Computed values

* RuCo2NiSi8 (space group P2/m, No. 10), (001) plane strained biaxially by -0.5%: DFT-PBE calculated band gap 0.00 eV
* Hf3Mo2WC3N3 (space group P31m, No. 157), (0001) plane strained biaxially by +1%: MACE-MPA-0 (machine-learned potential) volume 11.5 Å³ per atom
* VNbO4 (space group I-4m2, No. 119): PET-OMat-S (machine-learned potential) energy relative to the Cm structure -34.60 meV/atom
* ordered Ge0.5Sn0.5O2 (space group Cmmm, No. 65): DFT-PBE lattice constant a 6.524 Å, lattice constant b 6.637 Å, lattice constant c 3.077 Å, density 6.365 g/cm³, mean distance to the nearest neighbour 1.952 Å